Computed values

We ran DFT-PBE on a (11-20) film of ZnSe (about 8 Å thick) and found that its unit-cell edge length a is 6.646 angstrom, its unit-cell edge length b is 7.011 angstrom, its nearest-neighbor distance averaged over all atoms is 2.422 angstrom and its height difference Δz between the highest and lowest atoms is 6.387 angstrom.
We ran SCAN on the (010) surface of Cd3Zn2Se4Te [Cm] (6.5 Å film) and found that its IP is 5.8 eV.
When a neutral In vacancy in Al2GaInN4 [P-42m] (32 atoms per supercell) is calculated with PBE+D3(BJ), the calculated largest spacing between adjacent energy levels near the Fermi level is 1.135 eV.
We ran SevenNet-0 (machine-learned potential) on the (100) surface of Mn2Fe3 [C2/m] (6.9 Å film) and found that its γ_surf is 2.0 J/m^2.
We ran HSE03 on a (100)-oriented surface of rutile vanadium dioxide (13.7-Å-thick slab) and found that its maximum local spin moment is 1.057 μB.
When a neutral P vacancy in In3PSb2 [Cm] (30-atom cell) is calculated with PBEsol+D3 (remark: doubtful), the net spin magnetization integrated over the cell is 0.132 μB and the maximum local spin moment is 0.021 μB.
We ran DFT-PBE on a (11-20)-oriented surface of K2PPb2Sb [P3m1] (6.7-Å-thick slab) and found that its IP is 3.4 eV.
We ran DFT-PBEsol on Ti3HfCN3 [R3m] (under +4.5% of biaxial strain in the (0001) plane) and found that its unit-cell edge length a is 3.188 angstrom and its cell parameter along the c axis is 28.93 angstrom.